First-principles data

| crystal | functional | result |
|---|---|---|
| trigonal Ta2C(0001) on tetragonal ZnGeAs2(110) | r2SCAN+rVV10 | d_min (film–substrate) 2.53 Å; interface dipole 0.50 eV |
| R-3m PdCoO2(01-12) on Pm-3m ScF3(110) | r2SCAN+rVV10 | d_min (film–substrate) 1.87 Å; interface dipole -2.08 eV |
| hexagonal Zr(0001) on trigonal La2O3(0001) | r2SCAN+rVV10 | d_min (film–substrate) 2.15 Å; interface dipole 2.24 eV |
| MAX-phase Zr2InN(0001) on monoclinic LuTaO4(010) | r2SCAN+rVV10 | d_min (film–substrate) 2.06 Å; interface dipole 0.42 eV |
| cubic C(110) on cubic BeS(110) | r2SCAN+rVV10 | d_min (film–substrate) 1.76 Å |
| cubic C(111) on hexagonal MgTe(10-10) | r2SCAN+rVV10 | d_min (film–substrate) 2.16 Å |
| hexagonal NbB2(11-20) on orthorhombic Si2N2O(110) | r2SCAN+rVV10 | d_min (film–substrate) 1.58 Å; interface dipole 0.13 eV |
| tetragonal FePt(001) on tetragonal MnF2(100) | r2SCAN+rVV10 | d_min (film–substrate) 1.99 Å; interface dipole -0.22 eV |
| MgCu2-type YNi2(100) on t-HfO2(001) | r2SCAN+rVV10 | d_min (film–substrate) 2.06 Å; interface dipole -0.28 eV |
| hexagonal PdTe(0001) on cubic ZrO2(111) | r2SCAN+rVV10 | d_min (film–substrate) 2.18 Å; interface dipole 0.25 eV |
| face-centered cubic Pd(111) on tetragonal NiF2(101) | r2SCAN+rVV10 | d_min (film–substrate) 2.23 Å; interface dipole -0.44 eV |
| cubic BaSnO3(110) on SiO2(100) (P4_12_12) | r2SCAN+rVV10 | d_min (film–substrate) 1.62 Å |
| rhombohedral LaAlO3(01-12) on anticotunnite Cs2S(100) | r2SCAN+rVV10 | d_min (film–substrate) 2.69 Å |
| Pm-3m CuAu3(111) on Cmcm BaPdS2(110) | r2SCAN+rVV10 | d_min (film–substrate) 2.33 Å; interface dipole 1.92 eV |
| orthorhombic RuP2(101) on cubic InAs(100) | r2SCAN+rVV10 | d_min (film–substrate) 2.25 Å; interface dipole -0.40 eV |
| monoclinic CuAl(11-2) on tetragonal CdSnAs2(110) | r2SCAN+rVV10 | d_min (film–substrate) 2.43 Å; interface dipole -0.26 eV |